crystal & symmetry & system & functional & remark & result \\
\hline
V2WMoTe8 & Pmm2 & +1.5% biaxial strain in the (010) plane & LDA+SOC & doubtful & D(E) averaged from about 0.4 eV below to about 0.4 eV above E$_F$ 0.548 states/eV per atom \\
RuNb2N3 & P-62m & - & optB88-vdW & - & D(E) averaged from about 0.4 eV below to about 0.4 eV above E$_F$ 0.775 states/eV per atom \\
TaAlN$_2$ & P$\bar{6}$ & - & DFT (PBE) & - & D(E) averaged from about 0.4 eV below to about 0.4 eV above E$_F$ 0.208 states/eV per atom \\
TiRuO$_4$ & P2$_1$/c & strained +3.38% in shear between [001] and [010] & TPSS & - & D(E) averaged from about 0.4 eV below to about 0.4 eV above E$_F$ 0.533 states/eV per atom; spin polarisation of the electronic states near the Fermi level -28.31 %; maximum local spin moment 0.848 Bohr magnetons \\
Mo9PtNiCu & P4mm & - & DFT (PBEsol) & - & D(E) averaged from about 0.4 eV below to about 0.4 eV above E$_F$ 0.770 states/eV per atom \\
Ge3Si5C4 & P3m1 & at 4.5 GPa & DFT-LDA & doubtful: the k-mesh, or the interpolation on it, may be too coarse & D(E) averaged from about 0.4 eV below to about 0.4 eV above E$_F$ 0.295 states/eV per atom \\
HfZr2TaSe8 & R3m & at 4 GPa & r2SCAN+rVV10 & - & D(E) averaged from about 0.4 eV below to about 0.4 eV above E$_F$ 0.363 states/eV per atom \\
Ni$_4$Sb$_3$S$_5$ & R3 & - & DFT (PBEsol) & - & D(E) averaged from about 0.4 eV below to about 0.4 eV above E$_F$ 0.526 states/eV per atom \\
MnFePd$_2$ & Pmmm & - & DFT (PBE) & - & D(E) averaged from about 0.4 eV below to about 0.4 eV above E$_F$ 0.642 states/eV per atom; maximum local spin moment 4.071 Bohr magnetons \\
TaCr$_5$N$_6$ & P$\bar{6}$m2 & +3% (0001) biaxial strain, out-of-plane dimension fixed & r2SCAN meta-GGA & - & D(E) averaged from about 0.4 eV below to about 0.4 eV above E$_F$ 0.772 states/eV per atom \\
HfTi3Si4 & P21/m & - & TPSS & - & D(E) averaged from about 0.4 eV below to about 0.4 eV above E$_F$ 0.378 states/eV per atom \\
VSiC2 & P3m1 & spins alternating (10-11) planes & DFT (PBE) & - & D(E) averaged from about 0.4 eV below to about 0.4 eV above E$_F$ 0.557 states/eV per atom; maximum local spin moment 0.000 Bohr magnetons; energy relative to the ferromagnetically initialized configuration 7.96 meV per V atom \\
Ni$_8$GeSi$_7$ & Pm & -1.5% (100) biaxial strain & DFT (PBEsol) & - & D(E) averaged from about 0.4 eV below to about 0.4 eV above E$_F$ 0.263 states/eV per atom; elastic strain energy 4.782 meV/atom; average in-plane stress (σ$_{xx}$ + σ$_{yy}$)/2 (tensile > 0) -4.293 GPa \\
WTiV2O8 & Pm & +3.6% shear strain between [010] and [001] & r2SCAN meta-GGA & - & D(E) averaged from about 0.4 eV below to about 0.4 eV above E$_F$ 0.297 states/eV per atom; spin polarisation of the electronic states near the Fermi level 80.01 %; maximum local spin moment 1.636 Bohr magnetons \\
Ta$_2$Mo$_2$S$_5$Se$_3$ & Pm & -1% (001) biaxial strain & DFT (PBE) & doubtful & D(E) averaged from about 0.4 eV below to about 0.4 eV above E$_F$ 0.464 states/eV per atom \\
TiPt$_3$SSe$_7$ & Pm & - & DFT (PBE) & - & D(E) averaged from about 0.4 eV below to about 0.4 eV above E$_F$ 0.221 states/eV per atom \\